Calculated properties

- Ni$_{2}$Cu$_{3}$Au$_{3}$ (space group P2/m): r²SCAN magnetic moment 0.1 μB per atom
- MnFeNi$_{4}$Ga$_{2}$ (space group P4/mmm): HISS magnetic moment 1.1 μB per atom
- Co$_{2}$OS (space group Pmmn), on the lattice of Mg2OS: HSE06 magnetic moment 1.0 μB per atom
- IrNi$_{5}$ (space group P-62m), +1.5% biaxial strain in the (0001) plane: rMS-RPBEl magnetic moment 0.7 μB per atom
- Ni$_{2}$Co$_{3}$Ru$_{5}$ (space group Amm2), Amm2 order with 60% unlike pairs: r²SCAN magnetic moment 0.7 μB per atom
- Cs$_{4}$CrTe$_{4}$ (space group I-42m): MGGAC magnetic moment 0.2 μB per atom
- W$_{2}$MnPtNi$_{2}$ (space group P4mm), +1.6% biaxial strain in the (100) plane, other dimensions held: r²SCAN magnetic moment 0.0 μB per atom
- V$_{2}$MoSe$_{6}$ (space group P-6m2): MS-B86bl magnetic moment 0.2 μB per atom
- MnFe2Pt2Ni5 (space group P4mm): AM05 magnetic moment 1.2 μB per atom
- VFeCoGa (space group P4/nmm): r²SCAN (remark: doubtful: the cells may be in different spin or electronic states, so their differences needn't come from the stated change) magnetic moment 0.5 μB per atom
- Mo$_{2}$CrPtN (space group P4/mmm): MN15-L (remark: doubtful) magnetic moment 0.2 μB per atom
- VPtSe2Te2 (space group P-3m1): HSE06 magnetic moment 0.3 μB per atom